DFT results

With r2SCAN+rVV10, we obtain for the reaction O-AlMe(OiPr)* + H → O-AlMe* + iPrOH (ligand's removal by a hydrogen atom; following O-H* + AlMe2(OiPr) → O-AlMe(OiPr)* + CH4; the grafted Al is bonded to one O and one OH of the surface) on α-cristobalite SiO2(101) with 4.9 single silanols per nm² (1.63 nm² cell) a H-O distance at the transition state (a bond that the reaction forms) of 1.02 Å, a Al-O distance at the transition state (a bond that the reaction breaks) of 2.22 Å and a lower bound on the transition state's imaginary frequency of 88 cm-1.